Computed values

According to HSE, the (Li_i–Ge_Si) defect complex in α-quartz SiO2 (charge 0, spin 1/2, about C1 symmetry, nucleus: Li with 4 O at 1.83 to 2.00 Å and 1 Si at 2.58 Å, part of the defect, 2.75 Å from the atom with the most spin) (remark: this charge is never the stable one) has a ⁷Li A-tensor eigenvalue with the smallest absolute value of -0.25 MHz, an intermediate-magnitude principal value of the ⁷Li hyperfine tensor of -1.18 MHz and a largest-magnitude principal value of the ⁷Li hyperfine tensor of 2.49 MHz.